BaSc2As2 (I4/mmm), (100) surface, 8.8 Å film | PBEsol | density of states within about 0.2 eV of the Fermi energy 1.201 states/eV per atom
CoPt4Ni4 (I4/mmm) | MACE-MPA-0 (machine-learned potential) (remark: without LO-TO splitting) | top zone-centre optical mode 202 cm-1
WTaS3Se (No. 8), ultrathin sheet, N = 3 layers | HSEsol | computed energy band gap 0.00 eV
Ni2CoFe (No. 6) | r2SCAN | density of states within about 0.4 eV of the Fermi energy 0.808 states/eV per atom | spin polarization P close to the Fermi level -63.51 % | largest single-site spin moment (m_max) 3.000 Bohr magnetons
Y2Ni2Te (P-6m2), neutral Te vacancy, 35-atom cell, from the pure elements | PET-OMat-S (machine-learned potential) | energy of formation 3.16 eV
Zr3O2, (10-11)-oriented film, ~12 Å thick, outermost Zr replaced by Hf | r2SCAN | work function Φ 3.07 eV
CuAg2AsO4 (No. 1) | LDA | computed energy separation between the highest filled and lowest empty states 0.140 eV
ordered Cd0.75Zn0.25S0.75Te0.25(010) slab (No. 8), 10.3 Å thick film | HSE06 | electron affinity (EA) 3.75 eV
InPd3Hf2 (No. 164) | SevenNet-0 (machine-learned potential) | volume 18.4 A^3/atom
ZrAg2Rb2Se2Te2 (No. 5), Cs replacing Rb, 1 out of 8 | MACE-MPA-0 (machine-learned potential) | substitution energy -0.13 eV
ZnFr2F4 (No. 139), Cl replacing F (next to 1 Zn), 1 out of 20 | GAM | computed largest energy gap near the Fermi level 4.507 eV | computed energy separation between the highest filled and lowest empty states 4.507 eV
Rb3BAs2(110) slab (No. 15), 19.5 Å thick film | HISS | valence band maximum below the vacuum level 3.13 eV